Computed values

Q: What does LAK on r2SCAN geometries give for an O atom (bonded to 2 Ga and 1 Zn; 3.72 Å from the defect) at interstitial H (charge -1; as a hydroxyl; nearest metals Ga at 2.5 Å, In at 2.6 Å, Zn at 2.8 Å, Zn at 2.9 Å and In at 3.1 Å) in InGaZnO₄ in the amorphous state (remark: such values missed their lab check; a learned potential made the glass; it may ionize in a larger cell; metals trap two of the electrons, and in HSE06 such forms are almost never as stable as charge +1)?
A: The C_Q(¹⁷O) is 4.30 MHz.